Computed values

* 4H-carborundum, Mg dopant on a Si site neighboring an O dopant on a C site, 4H polytype, C(h) and Si(k) sites, q = +1, S = 1/2, ~C1: DD-PBE0 on HSE06 geometries net spin on all the C atoms 0.90 electrons, net spin on all the Mg atoms 0.05 electrons, net spin on all the O atoms 0.00 electrons, net spin on all the Si atoms 0.04 electrons